formula  space group  case  functional  remark  lowest principal value of the saddle's elastic dipole less the ground state's orientation average (positive if it expands the crystal) [eV]  middle principal value of the saddle's elastic dipole less the ground state's orientation average (positive if it expands the crystal) [eV]  highest principal value of the saddle's elastic dipole less the ground state's orientation average (positive if it expands the crystal) [eV]
C (carbon)  Fd-3m  vacancy-mediated N diffusion on the C sublattice, path: the lowest for long-range travel, charge -1  r²SCAN  a change of spin could lower the barrier; a rival form or path lies close; this method missed its lab check  -19.8  -9.7  33.6
hexagonal germanium oxide  -  diffusion of interstitial Pd, path: the lowest for long-range travel along one line, charge 0  HSE06  a rival form or path lies close; not checked against measurements  -4.4  2.2  2.5
alpha-Al2O3  R-3c  C migration by the interstitial mechanism, path: the lowest for long-range travel, charge +4  r²SCAN  depends on the cell's size; a rival form or path lies close; not checked against measurements  -7.5  5.8  22.4
zinc-blende boron monoarsenide  -  vacancy-mediated Si diffusion on the B sublattice, path: the lowest for long-range travel, charge -2  PBEsol  not checked against measurements  -4.0  1.0  8.7